First-principles data

Calculations on the Si_Ni substitution at the CSL Σ5 (210)[001] symmetric tilt boundary in CaF2-structured NiSi₂ (substituting on the most open Ni site, one antisite atom per 1.30 nm²) with DFT-r2SCAN (remark: not checked against measurements; the antisite atom relaxes over 1 Å off that site) yield a segregation energy from substitutional solution in the NiSi₂ bulk (negative when the solute is bound) of -1.54 eV.
Calculations on Si substituting for Ni at the metastable form of the coincidence interface of Si-terminated NiSi2(111) with N-terminated TiN(111) (Ni-site antisite 1.1 Å from the interface, one per 0.88 nm², 7:12 cell match, 10.9° rotation, TiN strain -2.8% and -2.8%) with DFT-r2SCAN (remark: not checked against measurements; an idealized interface, with no sites tried inside the TiN; the clean interface may be only metastable) yield a segregation energy from substitutional solution in the NiSi₂ bulk (negative when the solute is bound) of -2.27 eV.